DFT results

Co2NiSi6 (I4/mmm), (100) surface, 7.5 Å film | DFT (PBEsol) (remark: doubtful: the cell's symmetry or starting geometry may have kept it from a lower structure) | density of states within about 0.2 eV of the Fermi level: 0.526 states/eV per atom
NiSbS (P213), (001) surface, 5.9 Å film | DFT (r2SCAN) | surface energy: 0.5 J/m²
(112̄0)-oriented Si₃Ge₂Sn surface (P3m1, trigonal), 6.0 Å thick hydrogen-passivated film | DFT-LDA | electron affinity: 3.1 eV
monoclinic InSe, freestanding sheet, N = 2 layers | DFT-LDA | hole mass (harmonic mean over directions): 3.334 m_e
ordered Mg₀.₅Hg₀.₅S (R3m, rhombohedral) | DFT (r2SCAN) | volume: 24 Å³ per atom
Nb3Co8 (C2/m), (100) surface, 8.0 Å film | DFT (PBE) | surface energy: 2.6 J/m²
(112̄0)-oriented A7 Sb surface, 19.5 Å thin film | DFT (PBEsol) (remark: doubtful) | density of states within about 0.2 eV of the Fermi level: 0.203 states/eV per atom
LaAg2Mg (Fm-3m) | DFT (PBE) | volume: 24 Å³ per atom
(001)-oriented InCl surface (Cmcm, orthorhombic), 9.0 Å thin film | PET-MAD-S 1.6 (machine-learned potential) | surface energy: 0.1 J/m²
NbC (I4/mmm), N substituting for C, under +1.6% of biaxial strain in the (001) plane, 1 in 16 | vdW-DF-C09 | density of states within about 0.4 eV of the Fermi level: 0.367 states/eV per atom
TiSi₂TaC₄ (P3m1, trigonal), Pb-for-Ti substitution (Pb(Ti)), site fraction 1/4 | DFT (r2SCAN) | density of states within about 0.4 eV of the Fermi level: 0.212 states/eV per atom
(101̄0)-oriented wurtzite GaAs surface, 3.4 Å thin film | DFT (PBEsol) | surface energy: 0.5 J/m² [experimental value: GaAs (zinc-blende, F-43m): surface energy = 0.86 J/m² ((110) face)]
CsCNS (Pnma) | hybrid DFT (HSE06) | calculated widest gap near the Fermi level: 5.528 eV | calculated gap between filled and empty levels: 5.528 eV
Cu₂CdTiS₄ (I4̄2m, tetragonal), neutral Ti interstitial (Tiᵢ), 32-atom cell, chemical potentials of the pure elements | DFT (PBE) (remark: doubtful: it includes the strain energy of another functional's geometry) | formation energy: 0.8 eV
Nb₂MoCo₉ (R3m, rhombohedral) | SevenNet-l3i5 (machine-learned potential) | bulk modulus: 221 GPa
CdZn4Se5 (I-4m2), (100) surface, 4.1 Å film | MACE-MPA-0+D3(BJ) (machine-learned potential) | surface energy: 0.4 J/m²